Simulation summary

Compound	Symmetry	System	Method	Rigidity modulus [GPa]	Young's modulus [GPa]
Ce3Ni2B2N3	I4/mmm	no spin	r2SCAN meta-GGA	94	239
ThSnPo	P4/nmm, #129	-	r²SCAN+rVV10	41	103